DFT results

Formula & Space group & Functional & Density [g/cm³] & Mean distance to the nearest neighbour [Å] & Lattice constant a [Å] & Lattice constant c [Å] & Mean distance from the N site to its 4 nearest neighbours [Å] \\
\hline
InGaNAs & P3m1 & PBE & 5.750 & 2.277 & 3.713 & 6.613 & 2.193 \\